formula & symmetry & theory & shear modulus [GPa] & Young's modulus [GPa] \\
\hline
K$_{2}$FeTiO$_{4}$ & Pca2$_{1}$ & r²SCAN+U & 21 & 55 \\